Calculated properties

- LiSc2Pd in P4/mmm: DFT (PBE) net magnetic moment μ 0.0 μB per atom
- Na4HgAs2 in R-3m: r2SCAN+rVV10 net magnetic moment μ 0.0 μB per atom
- Ba2BiFeO6 in Fm-3m: r2SCAN+U net magnetic moment μ 0.0 μB per atom
- Ba2PtAu2 in P-3m1: DFT (PBE) net magnetic moment μ 0.0 μB per atom
- Ba3P14 in P3: r2SCAN+rVV10 net magnetic moment μ 0.0 μB per atom
- Ac2NiO4 in I4/mmm: r2SCAN+U+rVV10 net magnetic moment μ 0.0 μB per atom
- YCo2Ni3Si3 in Cmcm: r2SCAN meta-GGA net magnetic moment μ 0.0 μB per atom
- Ba3TiTc2O9 in Amm2: r2SCAN meta-GGA net magnetic moment μ 0.0 μB per atom
- Rb2La3AsS4 in R-3m: r2SCAN+rVV10 net magnetic moment μ 0.0 μB per atom
- UNBr in P4/nmm: r2SCAN+rVV10 net magnetic moment μ 0.0 μB per atom
- Zn2SiO4-III in Pnma: HSE06 hybrid DFT net magnetic moment μ 0.0 μB per atom
- Mn2Co3Sb2 in R3m: r2SCAN meta-GGA net magnetic moment μ 1.3 μB per atom [experimental value: Co1.5MnSb (alloy, L2_1/C1_b): saturation moment per atom = 1.4 μB]
- NaLu2HF6 in I-4: HSE06 hybrid DFT net magnetic moment μ 0.0 μB per atom
- Li4ZrNbN4 in P2/m: r2SCAN meta-GGA net magnetic moment μ 0.0 μB per atom
- ZnCo4O5 in I-4: PBE+U net magnetic moment μ 0.0 μB per atom
- KSi3AsSe5 in Cm: r2SCAN meta-GGA net magnetic moment μ 0.0 μB per atom
- KCrP2S7 in C2: DFT (PBE) net magnetic moment μ 0.0 μB per atom
- MnCr2WO8 in Immm: r2SCAN+U net magnetic moment μ 0.0 μB per atom
- delafossite AgFeO2 in R-3m: HSE06 hybrid DFT net magnetic moment μ 0.0 μB per atom
- Li4GeO4 in P-43m: r2SCAN meta-GGA net magnetic moment μ 0.0 μB per atom
- MnRuCl6 in R3: r2SCAN+U+rVV10 net magnetic moment μ 0.0 μB per atom
- Mg2ZrI6 in P-3m1: r2SCAN+rVV10 net magnetic moment μ 0.0 μB per atom
- LaPdBi in P6_3/mmc: r2SCAN+rVV10 net magnetic moment μ 0.0 μB per atom
- NaCoPO4 in Aem2: DFT (PBE) net magnetic moment μ 0.0 μB per atom
- K3Li9Bi4 in Pm-3m: r2SCAN+rVV10 net magnetic moment μ 0.0 μB per atom
- LuN in Fm-3m: r2SCAN+rVV10 net magnetic moment μ 0.0 μB per atom
- AgAuBr4 in P-1: HSEsol net magnetic moment μ 0.0 μB per atom
- RbAcSn2O6 in P4/mmm: r2SCANh net magnetic moment μ 0.0 μB per atom
- Y5Mg3 in P4/mmm: DFT (PBE) net magnetic moment μ 0.0 μB per atom
- LiSc2Mg2Ti2C in R-3m: r2SCAN meta-GGA net magnetic moment μ 0.2 μB per atom
- PbBiAuO2 in Cmcm: r2SCAN+rVV10 net magnetic moment μ 0.0 μB per atom
- Li7Mn5As6 in C222: r2SCAN meta-GGA net magnetic moment μ 0.8 μB per atom